Computed values

RPBE//rev-vdW-DF2 gives the reaction CH3OH* → CH2OH* + H* on Ir(211) precovered with 1.6 (Cp) per nm² (1.82 nm² cell) an intrinsic activation energy of the surface step, from the adsorbed reactant of 0.53 eV, an activation barrier for the back reaction starting from separately adsorbed products of 1.16 eV and an energy of the activated complex relative to the reactant in the gas phase of 0.46 eV.
optB88-vdW//rev-vdW-DF2 predicts that the reaction Rh(CH2CHCHCH2)(Cp)* → Rh(cyclo[CCHCHCHCH])(CH2CHCHCH2)* + H* on Rh(111) precovered with 12.7 H per nm² (1.57 nm² surface supercell) (remark: the same calculation in rev-vdW-DF2 missed its lab check on clean surfaces' barriers; an adsorbate's ring lies on the surface, and has nearly left its metal; an adsorbed state may be short-lived; the barrier may be too high, as the path starts above the reactants' lowest state) has an intrinsic activation energy of the surface step, from the adsorbed reactant of 1.39 eV.
r2SCAN+rVV10//rev-vdW-DF2 predicts that the splitting of adsorbed Ta(CH<sub>3</sub>)Cl<sub>2</sub> into adsorbed Ta(CH<sub>3</sub>)Cl and one chlorine adatom on the nitrogen-terminated (10-11) plane of epsilon-phase TaN (remark: the same calculation in rev-vdW-DF2 missed its lab check) has an intrinsic activation energy of the surface step, from the adsorbed reactant of 0.26 eV.
r2SCAN+rVV10//rev-vdW-DF2 predicts that the dissociation of adsorbed CH<sub>2</sub>CCH into adsorbed CHCCH and H on Mo/Si-terminated tetragonal MoSi<sub>2</sub>(110) (remark: the same calculation in rev-vdW-DF2 missed its lab check) has an intrinsic activation energy of the surface step, from the adsorbed reactant of 0.88 eV.